Simulation summary

In-Ga-Zn oxide (amorphous, 5:1:3 metal atomic ratio), O atom (bonded to 1 In and 3 Zn; 3.10 Å from the defect) at an O vacancy holding two H (charge +2; as one H on metal and a hydroxyl; the missing O was bonded to 3 In and 1 Ga; nearest metals Ga at 1.8 Å, In at 2.3 Å, In at 2.3 Å, In at 2.3 Å and In at 3.5 Å) | LAK on r2SCAN geometries (remark: such values missed their lab check; a learned potential made the glass) | C_Q(¹⁷O) 2.95 MHz
argutite (GeO₂), As_Ge-V_O, charge +1, atom: O with 1 As at 1.90 Å and 2 Ge at 1.90 to 1.97 Å, 1.9 Å from the defect | r2SCAN meta-GGA | O Bader charge q (ground state) -1.22 e | defect-induced change in the Bader charge on oxygen 0.07 e
dried amorphous SiO₂ surface with strained, exposed Si and a free OH density of 1.4 nm⁻², surface Si atom (bonded to 4 O, and to N of the adsorbate; 1.5 Å below the adsorbate-free surface's top heavy atom) beside intact adsorbed pyridine, coverage 0.69 per nm² | r2SCAN+rVV10 (remark: one small patch, and a learned potential made the glass; the surface is metastable, as it has a lower form) | d_min(Si–O) 1.70 Å | longest Si–O bond length 1.74 Å | Si–N bond length to the adsorbate 1.89 Å
Si-terminated HfSi(210) (lattice constants b < c < a) with adsorbed SiClI₃ | detailed balance with unit sticking on RPBE//rev-vdW-DF2 (remark: the same calculation in rev-vdW-DF2 missed its lab check on binding energies; an adsorbate has partly split; a pose with a barely broken bond is lower; some starts fell apart, so it may be short-lived) | log₁₀ of the desorption rate coefficient in s⁻¹ at 200 °C 6.6 | log₁₀ of the desorption rate coefficient in s⁻¹ at 300 °C 8.3 | log₁₀ of the desorption rate coefficient in s⁻¹ at 400 °C 9.5
H₂S on unpassivated, bare Ta(110), coverage 0.81 per nm², intact | r2SCAN+rVV10 (remark: at best metastable, as a reacted form is lower in r2SCAN+rVV10) | adsorption-induced deformation energy of the surface 0.09 eV | adsorbate contribution to the deformation energy 0.02 eV | interaction energy between the deformed adsorbate and the deformed surface -1.48 eV | nonlocal dispersion contribution to the adsorption energy -0.22 eV | zero-point energy change upon adsorption (ΔZPE) 0.10 eV | highest adsorbate harmonic frequency 2450 cm-1
a-Ta₂O₅ (4.7 OH/nm²), reaction O-H* + Ru(EtCp)(dmpd) → O-Ru(EtCp)* + Hdmpd (Ru(EtCp)(dmpd) = (2,4-dimethylpentadienyl)(ethylcyclopentadienyl)ruthenium), 1.27 nm² cell, gas at 10 Pa | transition-state theory on r2SCAN+rVV10 (remark: this method missed its lab check on sticking probabilities; a lower path may exist; one patch of a glass that a learned potential made; the product can fall back, so it assumes a further step that takes 1 s; the saddle may be that of another motion; the slab has a lower form; with estimated vibrations) | log10 of net reaction events per site per second at 150 °C, disregarding competing reactions -5.5 | log10 of net reaction events per site per second at 250 °C, disregarding competing reactions -4.6 | log10 of net reaction events per site per second at 350 °C, disregarding competing reactions -3.1 | log10 of net reaction events per site per second at 450 °C, disregarding competing reactions -2.0
gas-phase reaction Ta(SiH3)Cl4 → Ta(SiH3)Cl3 + Cl | PBE0-D3(BJ) | length of the Ta-Cl bond to the dissociating ligand before dissociation 2.296 Å | Σ(Wiberg-Mayer bond orders) to the leaving ligand 0.98 | compliance-based force constant of the bond that breaks 234 N/m | Bader charge of the leaving ligand in the reactant -0.55 e | vertical electronic dissociation energy (unrelaxed fragments) 451 kJ/mol
fcc Au, Ti_Au-V_Au, in the lowest form on its migration path | RPBE | solute local moment 0.0 μB | total magnetization change on defect formation 0.0 μB
amorphous InGaZnO4 (cooled at 270 K/ps), In atom (bonded to 5 O at 2.04 to 2.24 Å) (the lower in coupling of 2 such), defect-free, quenched sample 3 | r2SCAN with semicore states (remark: such values missed their lab check, which had only other elements; a learned potential made the glass) | ¹¹⁵In nuclear quadrupole coupling constant (C_Q) -253 MHz
In-Ga-Zn oxide (amorphous, 5:1:6 metal atomic ratio), O atom (bonded to 4 In; 3.28 Å from the defect) at an O vacancy (charge 0; the missing O was bonded to 4 In; nearest metals In at 1.5 Å, In at 2.1 Å, In at 2.2 Å, In at 2.6 Å and Zn at 3.7 Å) | HSE06 on r2SCAN geometries (remark: such values missed their lab check; a learned potential made the glass) | C_Q(¹⁷O) 1.72 MHz
the reaction CH3CH2CH2CH3* → CH3CH2CH2CH2* + H* on Ir(111) | harmonic transition-state theory on RPBE//rev-vdW-DF2 (remark: the reactant is unbound in this method, so this means little) | base-10 logarithm of the forward reaction rate constant in s⁻¹ at 200 °C 4.6 | base-10 logarithm of the forward reaction rate constant in s⁻¹ at 300 °C 5.9 | base-10 logarithm of the forward reaction rate constant in s⁻¹ at 400 °C 6.9
reaction Ru(EtCp)(dmpd)* + O* → Ru(CH3C(CH)CHC(CH2)CH3)(EtCp)* + OH* on Ru(0001) precovered with 7.5 O per nm², 1.59 nm² cell, dmpd: 2,4-dimethylpentadienyl | r2SCAN+rVV10//rev-vdW-DF2 (remark: the same calculation in rev-vdW-DF2 missed its lab check on clean surfaces' barriers; the clean surface's cell may differ in width) | difference in gas-referenced transition-state energy between the covered and clean surfaces (covered − clean) 0.62 eV